{"compound": "monoclinic HfO2", "system": "complex formed by Mg incorporated on the Hf sublattice and a missing O atom, net charge -2, at the O lattice position having 4 Hf atoms 2.14 to 2.25 Å away", "method": "r²SCAN", "remark": "such values missed their lab check, which had only other elements; the frozen core may make Hf's shifts 10 to 20% too large", "initial-state chemical shift of the hafnium 4f binding energy for one atom 2.6 Å from the centre of the defect, referenced to the perfect lattice [eV]": -0.75, "initial-state chemical shift of the hafnium 4f binding energy for one atom 2.7 Å from the centre of the defect, referenced to the perfect lattice [eV]": -0.80, "initial-state chemical shift of the hafnium 4f binding energy for one atom 3.0 Å from the centre of the defect, referenced to the perfect lattice [eV]": -0.56, "initial-state chemical shift of the hafnium 4f binding energy for one atom 3.3 Å from the centre of the defect, referenced to the perfect lattice [eV]": -0.58}
{"compound": "hafnium zirconium oxide HfZrO4", "space_group": "Pc", "system": "Ge incorporated on the Hf sublattice, polar o-phase, (001) planes stacked Hf/Zr/Hf/Zr, q = 0", "method": "r²SCAN", "remark": "such values missed their lab check, which had only other elements; the frozen core may make Hf's shifts 10 to 20% too large", "initial-state chemical shift of the hafnium 4f binding energy for one atom 3.5 Å from the centre of the defect, referenced to the perfect lattice [eV]": 0.03, "initial-state chemical shift of the hafnium 4f binding energy for one atom 3.6 Å from the centre of the defect, referenced to the perfect lattice [eV]": -0.04, "initial-state chemical shift of the hafnium 4f binding energy for one atom 3.7 Å from the centre of the defect, referenced to the perfect lattice [eV]": -0.30}